Bi₂Sb₂SeTe₅ (C2/m)
functional: PBE+D3(BJ)
cell length a: 20.05 angstrom
lattice constant b: 4.283 angstrom
unit cell dimension c: 7.427 angstrom
volumetric mass density: 7.237 g cm⁻³
average distance from each atom to its closest neighbor: 3.023 angstrom
β angle of the conventional unit cell: 97.23 deg

Sc₂AlN₃ (P2₁/m)
functional: PBEsol
B_0: 222 GPa

orthorhombic Ti₃Sn, (001) slab, 4.7 Å thick
functional: PBE
average distance from each atom to its closest neighbor: 2.743 angstrom
film thickness measured between the outermost atomic centers: 3.024 angstrom
shortest nearest-neighbor distance: 2.677 angstrom

GeSiCSn (P3m1), (112̄0) slab, 7.5 Å thick
functional: PBE
average distance from each atom to its closest neighbor: 2.064 angstrom
film thickness measured between the outermost atomic centers: 6.940 angstrom
shortest nearest-neighbor distance: 1.784 angstrom